First-principles data

formula & space group & system & functional & remark & ionization potential [eV] \\
\hline
monoclinic InGa₃AlP₅ & Cm & (010) facet, 3.9 Å thick & HSE12 & - & 6.31 \\
monoclinic Gd₂SCl₄ & C2/c & (001) facet, 10.3 Å thick & r2SCAN & - & 7.88 \\
trigonal Be₃ZnCd₂Se₃Te₃ & P31m & (101̄0) facet, 6.1 Å thick & revTPSS & - & 5.67 \\
MgV₂O₂F₈ & - & neutral missing vanadium atom in a sheet, cell size N_atoms = 26 & LDA+U & doubtful & 9.27 \\
Li2SnF6 & P42/mnm & (001) surface, 18.4 Å film & r2SCAN & - & 9.13 \\
trigonal HgBiAs & P3m1 & (112̄0) facet, 6.1 Å thick & HSE06 & doubtful: this k-mesh is coarse for a metal & 4.59 \\
monoclinic CsAuSe₃ & C2/c & (001) facet, 10.6 Å thick & r2SCAN+rVV10 & - & 5.17 \\
triclinic CdAlCl₄ & P1̄ & freestanding sheet, 2-layer-thick film & r2SCAN+rVV10 & - & 6.70 \\
trigonal CsInVCl₆ & P312 & (112̄0) facet, 13.0 Å thick & HSE06 & not the ground state & 5.87 \\
monoclinic VPt₂S₃Se₃ & Cm & freestanding sheet, 2-layer-thick film & TASK & doubtful & 5.10 \\
IrPTe & Pca21 & (010) surface, 12.1 Å film & LDA & - & 5.27 \\
BiRhBr₆ & - & neutral missing Bi atom in a sheet, cell size N_atoms = 32 & vdW-DF2 & - & 6.81 \\
Hg2ZnS3 & Cmc21 & (100) surface, 18.1 Å film & r2SCAN+D3(BJ) & - & 5.91 \\
orthorhombic In₃GaAlSb₅ & Imm2 & (100) facet, 9.0 Å thick & r2SCAN & - & 4.79 \\
tetragonal Mn₂GeSe₄ & I4̄2m & (101) facet, 15.2 Å thick & HSE06 & not the ground state; doubtful: this k-mesh is coarse for a metal & 6.28 \\
Zr3N4 & R-3m & (11-20) surface, 3.4 Å film & PBEsol & - & 4.22 \\